Task: estimate the r2SCAN+U result for monoclinic MgCoAs2O7 (space group P21/c, no. 14).
Answer: bulk modulus 104 GPa